a-As$_2$Se$_3$, reaction Se-Se + H2O → Se-OH + H-Se of one molecule with one Se-Se bond, at one 2.36 Å bond picked for a low product, with the attacked Se bonded to 1 Se and 1 As, and the leaving Se to 1 Se and 1 As at an angle of 108° to the bond, in the product by r2SCAN+rVV10 (remark: a learned potential made the glass) => Bader charge of the attacked Se 0.28 e, Bader charge of the leaving Se -0.10 e, Bader charge of the molecule's O -1.09 e, Bader charge of the transferred H -0.03 e